According to r²SCAN, the (110) surface plane of intermetallic Co3Ni (space group Pm-3m) has a surface energy of 2.68 J/m2.

According to r2SCAN+rVV10, the (0001) surface plane of magnesium palladium oxide MgPd3O7 (space group R-3) has an ionization energy of 7.86 eV.

At the Boltzmann equation in PET-MAD, on a structure that the potential relaxed and DFT didn't level, sodium cuprate(III) (space group Pnnm) (temperature: 300) shows a share of the lattice thermal conductivity that is tunnelling between modes at 300 K by the Boltzmann equation in a learned potential of 2.25 %, a share of the heat-carrying phonons' scattering that is by four-phonon collisions at 300 K by the Boltzmann equation in a learned potential of 9.8 %, a free path beyond which half of the heat is carried at 300 K by the Boltzmann equation in a learned potential of 15.0 nm, a lattice thermal conductivity along a at 300 K by the Boltzmann equation in a learned potential of 4.23 W/(m K), a lattice thermal conductivity along b at 300 K by the Boltzmann equation in a learned potential of 5.31 W/(m K) and a lattice thermal conductivity along c at 300 K by the Boltzmann equation in a learned potential of 28.61 W/(m K).

According to r²SCAN, SrSb2Te8Se2 (space group C2221) has a bulk modulus of 16 GPa.

According to GGA-PBEsol, Sr3Nb3Mo4S14F3 (space group P-6) (compare: elements) has a volume in PBEsol of 19.66 Å³ per atom and a formation energy in PBEsol of -1.656 eV per atom.

According to r²SCAN, the yttrium tantalum oxide YTa3O6 (space group P6322) has a bulk modulus of 179 GPa.

At the GGA-PBEsol level, the (131) surface plane of magnesium hafnium zirconium nitride Mg2HfZr3N6 (space group C2/m) shows a work function of 2.48 eV.

According to r2SCAN+rVV10, the cesium tin phosphide Cs2SnP2 (space group Ibam) has a net magnetic moment of 0.00 μB/atom.

According to GGA-PBEsol, Nb4C3O2 (space group R-3m) has a logarithmic mean energy of the phonons that couple of 25.8 meV, a London penetration depth without defects of 80 nm, a coherence length without defects of 16 nm, a spread of the superconducting gap over the Fermi surface of 27 % and a product of λ and the phonons' mean square energy of 1282 meV².

At the r²SCAN level, the lutetium vanadium oxide Lu3VO7 (space group C2/m) shows a net magnetic moment of 0.00 μB/atom.

At the r²SCAN level, the calcium cobalt manganese oxide CaCo2MnO6 (space group Cm) shows a density of 4.53 g/cm³, an energy above competing phases of 19 meV/atom and a cohesive energy of 5.17 eV/atom.

At the r2SCAN+rVV10 level, lithium telluride (space group P63/mmc) shows a shear modulus of 19 GPa and a Young's modulus of 46 GPa.

At the HSE level, GaGe6Sb (space group I-42m) shows a calculated least direct gap of 0.36 eV.

At the r²SCAN level, the (010) surface plane of AgSi2P3 (space group Cmc21) (remark: perhaps lowered by a distortion) shows a surface energy of 0.71 J/m2.

According to r²SCAN, the (0001) surface plane of lanthanum aluminum iodide La2AlI3 (space group P-3m1) has a work function of 3.58 eV.

According to r²SCAN, Nb2FeOsSb2 (space group P-4m2) has a calculated least direct gap of 1.27 eV.